First-principles data

* orthorhombic Ni4Si4TiZr (Cmmm): DFT (PBEsol) ΔEf -0.79 eV atom⁻¹
* trigonal Al3GaN2P2 (P3m1): r2SCAN meta-GGA ΔEf -0.63 eV atom⁻¹
* monoclinic Cd3HgS3Te (Pc): DFT (PBEsol) ΔEf -0.46 eV atom⁻¹
* GeIBr2 (C2/m): r2SCAN+rVV10 ΔEf -0.77 eV atom⁻¹
* rhombohedral Hg2Mg2Se3Te (R3m): SOGGA ΔEf -0.56 eV atom⁻¹
* monoclinic LuNbSe4 (C2/c): N12 ΔEf -0.94 eV atom⁻¹
* rhombohedral Br6Cu2Mo (R-3): r2SCAN meta-GGA (remark: doubtful: it includes the strain energy of another functional's geometry) ΔEf -0.66 eV atom⁻¹
* orthorhombic Al5P3Se3 (Pmm2): DFT-LDA ΔEf -0.70 eV atom⁻¹
* trigonal Br3KRb2 (P-3m1): r2SCAN meta-GGA ΔEf -2.08 eV atom⁻¹
* tetragonal CuPt2Zn (I4/mmm): PET-OMAD-S (machine-learned potential) ΔEf -0.37 eV atom⁻¹
* NaGaSbH (P3m1): vdW-DF2 ΔEf -0.28 eV atom⁻¹
* trigonal C3NbSiW (P3m1): RPA@r2SCAN ΔEf 0.27 eV atom⁻¹